Simulation summary

Compound	Space group	Case	Functional	Remark	Result
amorphous SiBCN (hydrogen content 8 at.%, cell composition Si28B24N54C8H10)	-	one HF molecule	transition-state theory on r²SCAN+rVV10	not checked against measurements; the glass is a bond-switching model; may hold only below about 10^-2 Pa; for the intact gas, which may also react with the glass; may be too low, as a cell with no path isn't counted; uncertain by an order of magnitude or more; a real film may be far more permeable; in some cells the gas reacts beyond the saddle	log10 of the permeability in mol/(m s Pa) (dilute gas, 25 °C, median over 3 cells) -13.2
diamond cubic Si	Fd-3m	Cd on Si's site, charge -1, spin 1/2, about Cs symmetry, nucleus: Si with 4 Si at 2.35 to 2.36 Å, 6.07 Å from the atom with the most spin, mean of 2 alike	DFT-HSE06	sensitive to the k-mesh	net spin on the atom (in its Voronoi cell) 0.025 electrons; net s spin on the atom (in its PAW sphere) 0.001 electrons; net p spin on the atom (in its PAW sphere) 0.009 electrons; net d spin on the atom (in its PAW sphere) 0.001 electrons
densified SiO2 glass	-	one He atom, most stable location in one simulation box, center-to-nearest-atom distance in undisturbed glass: 2.76 Å, shortest contact: He···O 2.78 Å	r²SCAN+rVV10	not checked against measurements; the glass is a bond-switching model	solution energy (from the free gas, negative if bound) -0.03 eV; zero-point correction to the solution energy 0.02 eV
amorphous InGaZnO4 (a-InGaZnO4)	-	H atom (neighbours Ga at 1.56 Å (which has 3 O); nearest O at 2.45 and 2.49 Å) at an O vacancy holding two H (charge +1; as one H on metal and a hydroxyl; the missing O was bonded to 1 In and 2 Ga; nearest metals Ga at 2.0 Å, Ga at 2.2 Å, In at 2.3 Å, Zn at 2.9 Å and Zn at 3.0 Å)	LAK on r²SCAN geometries	not checked against measurements; a learned potential made the glass; it may ionize in a larger cell; this form is never the stable one in HSE06	isotropic ¹H hyperfine coupling 29.4 MHz; principal ¹H hyperfine value (smallest in size) 25.0 MHz; principal ¹H hyperfine value (middle in size) 26.2 MHz; principal ¹H hyperfine value (largest in size) 37.0 MHz
MoO2I2(ads) → MoO2I(ads) + I(ads) on Si-terminated tetragonal MoSi2(112)	-	-	RPBE//rev-vdW-DF2	this method puts whole depositions too far uphill; the surface itself rearranges	reaction energy (each species adsorbed separately) -1.47 eV
HfO2	Pca2_1	Hf-site vacancy, charge -3, spin 1/2, about C1 symmetry, nucleus: Hf with 7 O at 2.02 to 2.24 Å, 2.11 Å from the atom with the most spin	r²SCAN on HSE06 geometries	this charge is never the stable one; the electron may be partly the host's own; the isotropic part lacks core polarization	isotropic ¹⁷⁷Hf hyperfine coupling a -19.8 MHz; axial ¹⁷⁷Hf hyperfine coupling b (A∥ = a + 2b) 1.10 MHz
ZrO2 (polar orthorhombic Pca2₁) doped with Ga on 6.25% of the cation sublattice and charge-balanced by vacancies on 1.56% of O sites	-	(001) film, +2% epitaxial strain, one Zr30Ga2O63 SQS supercell	r²SCAN+rVV10	-	mean Bader charge of Ga 1.99 e; mean Bader charge of Zr 2.69 e; mean Bader charge of O -1.34 e
isolated Cu adatom on the bare NiAl(110) surface	-	-	transition-state theory on RPBE with r²SCAN+rVV10's prefactor	the same calculation in r2SCAN+rVV10 missed its lab check on barriers	rate per path of hopping in the easiest direction (25 °C) 9.4e+06 s⁻¹; rate per path of hopping in the easiest direction (100 °C) 1.2e+08 s⁻¹; rate per path of hopping in the easiest direction (250 °C) 2e+09 s⁻¹; rate per path of hopping in the easiest direction (400 °C) 9.9e+09 s⁻¹
4H-SiC	P63mc	O on C's site next to P on Si's site, in its lowest form at each charge	DFT-HSE06	the pair may not be bound; not checked against measurements	relaxation volume (charge +3, Fermi level at the valence band top) -1.4 Å³; relaxation volume (charge +3, Fermi level at the conduction band bottom) -0.3 Å³; slope of the formation energy with tensile biaxial strain in the (001) plane (charge +3, Fermi level at the valence band top) -115 meV/%; slope of the formation energy with tensile strain under uniaxial stress along [100] (charge +3, Fermi level at the valence band top, minimum over orientations) -76 meV/%; slope of the formation energy with tensile strain under uniaxial stress along [100] (charge +3, Fermi level at the valence band top, maximum over orientations) 17 meV/%
amorphous In-Ga-Zn-O (In:Ga:Zn = 1:2:1)	-	Zn atom (bonded to 4 O at 1.97 to 2.04 Å), no defects, quench #2	HSE06 on r²SCAN geometries	such values missed their lab check; a learned potential made the glass	quadrupole coupling C_Q of ⁶⁷Zn 19.8 MHz
single S atom on freestanding pristine hexagonal 2L-SiO2	-	at its deepest site	rev-vdW-DF2 on r²SCAN+rVV10 geometries	-	net spin moment 2 μB
β-ZrSi	Cmcm	-	DFT-HSE06	not checked against measurements	ballistic conductance per area (across the (001) plane) 0.339 ×10¹⁵ S/m²; ballistic conductance per area (across the (100) plane) 0.299 ×10¹⁵ S/m²; ballistic conductance per area (across the (010) plane) 0.293 ×10¹⁵ S/m²; ballistic conductance per area (across the (110) plane) 0.304 ×10¹⁵ S/m²; ballistic conductance per area (across the (101) plane) 0.298 ×10¹⁵ S/m²; ballistic conductance per area (across the (011) plane) 0.341 ×10¹⁵ S/m²
reaction Ru(cyclo[CH2CHCHCHCHCH])(CO)3* → Ru(CO)3* + cyclo[CH2CHCHCHCHCH]* on Ru/Si-terminated CsCl-type RuSi(110)	-	-	optB88-vdW//rev-vdW-DF2	the same calculation in rev-vdW-DF2 missed its lab check; only an estimate, as no saddle converged	activation barrier from the adsorbed reactant 0.41 eV
gas-phase reaction SiCl3I → SiCl2I + Cl	-	-	ωB97M-V//PBE0-D3(BJ)	-	bond dissociation enthalpy at 298 K 448.1 kJ/mol; Gibbs energy of reaction at 298 K and 1 bar 403 kJ/mol; Gibbs energy of reaction at 500 K and 1 bar 372 kJ/mol; Gibbs energy of reaction at 700 K and 1 bar 341 kJ/mol
CFO/Ir(211) adsorption system	-	-	rev-vdW-DF2	-	net Bader charge on the adsorbate -0.40 e; work function change on adsorption (one adsorbate per 1.09 nm²) 0.25 eV; highest harmonic wavenumber of the adsorbate 1369 cm-1
isolated system of one neutral tin atom and one neutral tellurium atom	-	minimum-energy electronic state among those found	scalar-relativistic r²SCAN	-	highest occupied orbital energy (1.4 Å apart) -4.31 eV; highest occupied orbital energy (1.5 Å apart) -4.58 eV; highest occupied orbital energy (1.6 Å apart) -4.84 eV; highest occupied orbital energy (1.8 Å apart) -5.32 eV; highest occupied orbital energy (2 Å apart) -5.74 eV; highest occupied orbital energy (2.2 Å apart) -6.06 eV
AlMe3 adsorbed on GaAs(100)-(2×2), ending in As-S pairs	-	not dissociated, surface concentration 0.78E14 cm-2	r²SCAN+rVV10	not checked against measurements; counts from the monomer, though the vapour can be largely dimers; at best metastable, as a reacted form is lower in r2SCAN+rVV10	adsorption energy (negative if bound) -0.96 eV
(0001)-oriented α-phase Al2O3 (initially adsorbate-free) with 2 Cl substituted per O removed, at 5.1 O removed per nm²	-	cell area 1.37 nm²	r²SCAN+rVV10	a rebuilt layer, which a real surface needn't reach	mean Bader charge (added Cl bonded to 1 Al) -0.82 e; mean Cl-Al bond length (added Cl bonded to 1 Al) 2.090 Å
H interstitial in amorphous In-Ga-Zn-O (In:Ga:Zn = 2:3:1)	-	site-averaged	DFT-r2SCAN	a learned potential made the glass; not checked against measurements; some of its traps are shallow in r2SCAN, and may ionise in a larger cell	energy as a hydroxyl beside two trapped electrons less that as a hydride (charge -1) -0.27 eV
tetragonal (P42/nmc) ZrO2:Cd with Cd at a cation-site fraction of 6.25% and compensating V_O at an O-site fraction of 3.12%	-	zero pressure, one Zr30Cd2O62 SQS	HSE06 on r²SCAN+rVV10 geometries	the same calculation in r2SCAN+rVV10 missed its lab check	energy relative to the polar Pca21 phase -6.1 meV per formula unit
In occupying a lattice site of Si with additional H near the interface between a film of SiO2 and its Si(001) substrate	-	3.6 Å on the silicon side of interface no. 1	HISS	one site in one model; not checked against measurements	binding energy (positive if bound) relative to a free H atom (charge 0 before and after) 2.56 eV; binding energy (positive if bound) relative to a free H atom (Fermi level at the VBM of Si) 2.56 eV; binding energy (positive if bound) relative to a free H atom (Fermi level at mid-gap of Si) 2.17 eV; binding energy (positive if bound) relative to a free H atom (Fermi level at the CBM of Si) 1.47 eV
hydrogen-covered Si0.75Ge0.25 (001) surface with 2×1 periodicity, apart from the reaction site, with in-plane lattice constrained to silicon (ε = −1.0%)	-	reaction SiH2Cl2(g) → SiH2Cl* + Cl* (dissociative adsorption) at the two atoms of one dimer (bare Si and bare Si), surface supercell of 2.36 nm²	transition-state theory on ωB97M-V//r²SCAN+rVV10	r2SCAN+rVV10 missed its lab check on barriers; one random arrangement of the alloy	log10 of the rate constant of crossing the barrier in s⁻¹ (from the adsorbed state, 800 °C) 11.2; log10 of the rate constant of crossing the barrier in s⁻¹ (from the adsorbed state, 1000 °C) 11.3
the gas-phase reaction Sb(NEt2)3 + NH3 → Sb(NH2)(NEt2)2 + HNEt2	-	-	r²SCAN-D4//PBE0-D3(BJ)	not checked against measurements	reaction enthalpy at 298 K -1.5 kJ/mol
an adlayer of atomic N on Rh(211)	-	1.07 nm² cell	optB88-vdW//rev-vdW-DF2	the surface itself rearranges; may be far too high, as forms that rebuild the surface were set aside	mean formation energy per adsorbate (15.0 per nm², against N2(g)) 0.50 eV